Computed values

Q: What does DFT (PBEsol) give for Sb substituting for P in Cu3P (P63cm) (1 in 6)?
A: The lattice parameter along the a axis is 6.956 Å, the unit-cell parameter c is 7.230 Å, the mean distance between the dopant and its 8 nearest neighbours is 2.558 Å and the change in average atomic volume is 4.264 %.

Q: What does r2SCAN meta-GGA give for As_Zn (site 2 of 3) in 6H-ZnS (1 out of 24)?
A: The lattice parameter along the a axis is 3.817 Å, the unit-cell parameter c is 18.86 Å, the mean distance between the dopant and its 4 nearest neighbours is 2.571 Å and the change in average atomic volume is 1.316 %.